formula  system  functional  remark  absolute height of the 1st of 2 peaks in the oxygen K-edge absorption spectrum [Mb]  O K-edge XAS intensity at the top of peak 2 of 2 (as a cross section) [Mb]
amorphous InGaZnO4 (a-InGaZnO4)  O atom (neighbours Ga at 1.88 Å (which has 4 O), Ga at 1.95 Å (5 O), Zn at 2.03 Å (4 O), In at 2.14 Å (5 O)), defect-free, quenched sample 8, 1 eV broadening, energy scale calibrated to ZnO's measured peak  r2SCAN with a full core hole  not checked against measurements; a learned potential made the glass  1.33  0.47